When Fe3Mn5 (space group #65) is calculated with DFT (PBEsol) (remark: doubtful), the DOS within ~0.4 eV of E_F is 1.170 states/eV per atom, the spin polarization near the Fermi level is -18.78 % and the largest single-site spin moment (m_max) is 1.389 Bohr magnetons.
We ran HSE06 hybrid DFT on a (001)-oriented surface of scandium sesquiselenide (space group #70) (17.1 Å film) and found that its calculated minimum direct energy gap is 1.783 eV. As measured, bulk Sc2Se3 (Fddd) has a band gap of 2.13 eV.